When a surface of H$_{3}$C–Si–CH$_{2}$–Si(O)–H dimers strained by +1.5% is calculated with VASP (PBE, half hole), the shift of the oxygen 1s core level is -1.51 eV, the left-atom Si 2p BE shift is 0.51 eV and the right-atom Si 2p BE shift is 0.83 eV.
When the HS-Si-Si(NH)-OCH$_{3}$ dimer configuration at ε = −1% is calculated with VASP (PBE, half hole), the shift of the oxygen 1s core level is -0.14 eV and the left-atom Si 2p BE shift is 0.50 eV.
When the HO–Si(O)–S–Si–OH dimer configuration under an applied strain of +0.5% is calculated with VASP (PBE, initial state), the shift of the oxygen 1s core level is -0.64 eV, the left-atom Si 2p BE shift is 0.70 eV and the right-atom Si 2p BE shift is 0.95 eV.
When H3CO–Si–O–Si(NH)–H dimers is calculated with Quantum ESPRESSO (PBE, equivalent core), the shift of the oxygen 1s core level is 0.28 eV and the right-atom Si 2p BE shift is 1.43 eV.
We ran r2SCAN ΔSCF with a full core hole on a surface of HO–Si–NH–Si(O)(O)–OH dimers subjected to a strain of −0.5% and found that its shift of the oxygen 1s core level is -0.35 eV and its right-atom Si 2p BE shift is 3.45 eV.
When the H$_{3}$CO–Si(NH)(O)–O–Si–CCH dimer configuration under an applied strain of +2% is calculated with VASP (PBE, half hole), the shift of the oxygen 1s core level is 0.32 eV and the right-atom Si 2p BE shift is 1.42 eV.
When the H$_{3}$CO-Si-O-Si(CH$_{2}$)-NH$_{2}$ dimer structure is calculated with VASP (PBE, half hole), the shift of the oxygen 1s core level is 0.26 eV and the right-atom Si 2p BE shift is 1.47 eV.
When the Si–Si(O)(O) dimer capped with F on the left and CH$_{3}$ on the right at a strain of +1% is calculated with Quantum ESPRESSO (PBE, equivalent core), the shift of the oxygen 1s core level is -0.68 eV, the left-atom Si 2p BE shift is 1.13 eV and the right-atom Si 2p BE shift is 2.31 eV.
When the S-bridged dimer HO–Si–S–Si(O)(O)–SH (strain ε = +0.5%) is calculated with VASP (PBE, half hole), the shift of the oxygen 1s core level is -0.35 eV and the right-atom Si 2p BE shift is 3.17 eV.
When the HO-Si-Si(O)-CH$_{3}$ dimer configuration at ε = +1% is calculated with Quantum ESPRESSO (PBE, equivalent core), the shift of the oxygen 1s core level is -0.08 eV, the left-atom Si 2p BE shift is 0.73 eV and the right-atom Si 2p BE shift is 0.60 eV.
We ran Quantum ESPRESSO (PBE, equivalent core) on the Cl–Si–O–Si–Cl surface dimer under −1% strain and found that its shift of the oxygen 1s core level is -0.70 eV and its left-atom Si 2p BE shift is 1.69 eV.
When Br–Si–O–Si(O)–H dimers is calculated with r2SCAN ΔSCF with a full core hole, the shift of the oxygen 1s core level is -0.61 eV and the left-atom Si 2p BE shift is 1.67 eV.
We ran VASP (PBE, half hole) on H–Si–NH–Si(O)–OCH3 dimers at −1% strain and found that its shift of the oxygen 1s core level is 0.34 eV and its left-atom Si 2p BE shift is 0.87 eV.
We ran VASP (PBE, initial state) on the Si–O–Si(O) dimer terminated by H$_{3}$CO (left) and Br (right) and strained by +1% and found that its shift of the oxygen 1s core level is -0.43 eV and its right-atom Si 2p BE shift is 1.08 eV.
When the H$_{3}$CO–Si(O)(O)–Si(NH)(O)–NH$_{2}$ dimer under +1.5% strain is calculated with VASP (PBE, half hole), the shift of the oxygen 1s core level is 0.52 eV and the left-atom Si 2p BE shift is 2.97 eV.
When the H$_{3}$C–Si–O–Si(NH)–H surface dimer is calculated with VASP (PBE, half hole), the shift of the oxygen 1s core level is -0.86 eV and the right-atom Si 2p BE shift is 1.31 eV.
We ran r2SCAN ΔSCF with a full core hole on the H$_{2}$N–Si(O)–O–Si–CN dimer configuration under an applied strain of +0.5% and found that its shift of the oxygen 1s core level is -0.60 eV and its left-atom Si 2p BE shift is 1.69 eV.
When the NC-Si-O-Si(O)(O)-OH dimer structure is calculated with r2SCAN ΔSCF with a full core hole, the shift of the oxygen 1s core level is -0.58 eV and the right-atom Si 2p BE shift is 2.93 eV.
When a surface composed of H–Si–Si(O)(O)–NH$_{2}$ dimers is calculated with VASP (PBE, initial state), the shift of the oxygen 1s core level is -0.05 eV, the left-atom Si 2p BE shift is -0.04 eV and the right-atom Si 2p BE shift is 1.37 eV.
We ran VASP (PBE, initial state) on the S-bridged dimer HO–Si–S–Si(CH$_{2}$)–OH (strain ε = +0.5%) and found that its shift of the oxygen 1s core level is 0.22 eV, its left-atom Si 2p BE shift is 1.09 eV and its right-atom Si 2p BE shift is 0.37 eV.
We ran Quantum ESPRESSO (PBE, equivalent core) on H–Si(NH)–CH2–Si–OCH3 dimers at +1.5% strain and found that its shift of the oxygen 1s core level is 0.08 eV and its left-atom Si 2p BE shift is 0.83 eV.
We ran VASP (PBE, half hole) on the H$_{3}$CO–Si(NH)(O)–S–Si–NH$_{2}$ dimer configuration under an applied strain of +1.5% and found that its shift of the oxygen 1s core level is 0.36 eV and its left-atom Si 2p BE shift is 3.09 eV.
When the S-bridged dimer H$_{2}$N–Si–S–Si(O)–OCH$_{3}$ (strain ε = +1%) is calculated with Quantum ESPRESSO (PBE, equivalent core), the shift of the oxygen 1s core level is 0.33 eV and the left-atom Si 2p BE shift is 1.06 eV.
We ran r2SCAN ΔSCF with a full core hole on H3C–Si–O–Si(O)(O)–OH dimers at +2% strain and found that its shift of the oxygen 1s core level is 1.01 eV, its left-atom Si 2p BE shift is 1.18 eV and its right-atom Si 2p BE shift is 3.37 eV.